DFT results

At the r2SCAN+rVV10 level, defect chalcopyrite cadmium gallium telluride [I4̄, No. 82] shows an average on-site IFC (Cd) of 78 N/m, an average on-site IFC (Ga) of 126 N/m and an average on-site IFC (Te) of 109 N/m.
At the r²SCAN level, AgAsO₅Sn [C2/c, No. 15] shows an average on-site IFC (Ag) of 67 N/m, an average on-site IFC (Sn) of 411 N/m, an average on-site IFC (As) of 746 N/m and an average on-site IFC (O) of 251 N/m.
At the r2SCAN+rVV10 level, Rb6OBr4 [R-3c] shows an average on-site IFC (Rb) of 35 N/m, an average on-site IFC (O) of 64 N/m and an average on-site IFC (Br) of 28 N/m.
According to r²SCAN, the cesium sodium hafnium oxide CsNaHfO₃ [Cmcm, No. 63] has an average on-site IFC (Cs) of 47 N/m, an average on-site IFC (Na) of 50 N/m, an average on-site IFC (Hf) of 494 N/m and an average on-site IFC (O) of 180 N/m.